First-principles data

r2SCAN run on LaSc2O4 (Fd-3m) finished: average QTAIM charge of La = 1.91 e, average QTAIM charge of Sc = 1.97 e, average QTAIM charge of O = -1.46 e
r2SCAN run on Ca₄Sn₅Ge₂ (P2/m) finished: average QTAIM charge of Ca = 1.37 e, average QTAIM charge of Sn = -0.68 e, average QTAIM charge of Ge = -1.03 e
r2SCAN run on Ti₆Co₂Ir (Immm) finished: average QTAIM charge of Ti = 1.08 e, average QTAIM charge of Co = -1.79 e, average QTAIM charge of Ir = -2.92 e
r2SCAN+rVV10 run on Sr₆Bi₂NS (Fm3̄m) finished: average QTAIM charge of Sr = 1.33 e, average QTAIM charge of Bi = -2.17 e, average QTAIM charge of N = -2.04 e, average QTAIM charge of S = -1.59 e
r2SCAN+rVV10 run on Tl₂ZnSiTe₄ (I4̄2m) finished: average QTAIM charge of Tl = 0.49 e, average QTAIM charge of Zn = 0.59 e, average QTAIM charge of Si = 0.84 e, average QTAIM charge of Te = -0.60 e
r2SCAN run on Ag₃AuZn₆ (P2₁/m) finished: average QTAIM charge of Ag = -0.28 e, average QTAIM charge of Au = -0.68 e, average QTAIM charge of Zn = 0.25 e
r2SCAN run on BaAg₂AuZn (Imm2) finished: average QTAIM charge of Ba = 1.33 e, average QTAIM charge of Ag = -0.30 e, average QTAIM charge of Au = -0.88 e, average QTAIM charge of Zn = 0.15 e
r2SCAN+U run on MnCr₂TaO₈ (Cmmm) finished: average QTAIM charge of Mn = 2.03 e, average QTAIM charge of Cr = 2.02 e, average QTAIM charge of Ta = 3.06 e, average QTAIM charge of O = -1.14 e